When cubic Rb2NaPO4 in P2_13, cubic is calculated with r²SCAN (remark: with most of the surface rearranged), the mean surface energy of the equilibrium shape is 0.38 J/m², the flatness of the equilibrium shape is 1, the elongation of the equilibrium shape is 1 and the formation energy of a 5 nm particle is -2.288 eV per atom.
We ran r2SCAN+rVV10 on RbYThTiO6 in P4/nmm and found that its mean surface energy of the equilibrium shape is 0.54 J/m², its share of the equilibrium shape on its main form of face is 62 %, its flatness of the equilibrium shape is 4.09, its elongation of the equilibrium shape is 1, its sphericity of the equilibrium shape is 0.67 and its formation energy of a 5 nm particle is -3.493 eV per atom.
When tetragonal BaIn2Al2 in I4/mmm, tetragonal (face: (0 0 1)) is calculated with r2SCAN+rVV10, the mean surface energy of the equilibrium shape is 0.78 J/m², the share of the equilibrium shape on its main form of face is 53 %, the flatness of the equilibrium shape is 1, the elongation of the equilibrium shape is 1.03, the sphericity of the equilibrium shape is 0.94 and the formation energy of a 5 nm particle is -0.208 eV per atom.
We ran r2SCAN+rVV10 on tetragonal Rb2Li4VSbS8 in P-42m, tetragonal and found that its mean surface energy of the equilibrium shape is 0.37 J/m², its flatness of the equilibrium shape is 1, its elongation of the equilibrium shape is 1.09, its sphericity of the equilibrium shape is 0.94 and its formation energy of a 5 nm particle is -1.074 eV per atom.
We ran r2SCAN+rVV10 on orthorhombic In (indium metal) in Cmce, orthorhombic (remark: with most of the surface rearranged) and found that its mean surface energy of the equilibrium shape is 0.64 J/m², its share of the equilibrium shape on its main form of face is 20 %, its flatness of the equilibrium shape is 1.04, its elongation of the equilibrium shape is 1.01, its sphericity of the equilibrium shape is 0.97 and its formation energy of a 5 nm particle is 0.138 eV per atom. Experiment gives In (I4/mmm) a mean surface energy of 0.63 J/m² (generally measured just below melting point).
We ran r²SCAN on alpha-gadolinium(III) sulfide and found that its mean surface energy of the equilibrium shape is 0.70 J/m², its share of the equilibrium shape on its main form of face is 33 %, its flatness of the equilibrium shape is 1.47, its elongation of the equilibrium shape is 1.3, its sphericity of the equilibrium shape is 0.89 and its formation energy of a 5 nm particle is -2.223 eV per atom.
When monoclinic Sc4TiTaC5 in Cm, monoclinic is calculated with r²SCAN, the mean surface energy of the equilibrium shape is 1.59 J/m², the share of the equilibrium shape on its main form of face is 61 %, the flatness of the equilibrium shape is 1.06, the elongation of the equilibrium shape is 1.07, the sphericity of the equilibrium shape is 0.84 and the formation energy of a 5 nm particle is -0.574 eV per atom.
When monoclinic Ba2Y2(CN2)5 in C2/m, monoclinic is calculated with r²SCAN, the mean surface energy of the equilibrium shape is 0.41 J/m², the share of the equilibrium shape on its main form of face is 30 %, the flatness of the equilibrium shape is 1.29, the elongation of the equilibrium shape is 1.61, the sphericity of the equilibrium shape is 0.83 and the formation energy of a 5 nm particle is -0.847 eV per atom.